Calculated properties

DFT (PBEsol) run on TiTa (P-3m1) finished: density of states within about 0.2 eV of the Fermi level = 1.431 states/eV per atom, mean Fermi velocity = 2.985 10⁵ m/s
DFT (PBEsol) run on Sr₂ZrTiO₆ (I4/m), under 6 GPa pressure finished: lattice constant a = 5.547 Å, lattice constant c = 8.021 Å, density = 5.522 g/cm³, mean distance to the nearest neighbour = 2.075 Å, shortest distance from Sr to its first shell of neighbours = 2.550 Å, longest distance from Sr to its first shell of neighbours = 3.089 Å
PBE+D3(BJ) run on TiMoSe₄ (P6̄m2) finished: density of states within about 0.2 eV of the Fermi level = 0.227 states/eV per atom
DFT (PBEsol) run on LiMnSb₂ (P4/nmm), lattice fixed to that of MgMnSb₂ (remark: doubtful) finished: density of states within about 0.2 eV of the Fermi level = 0.613 states/eV per atom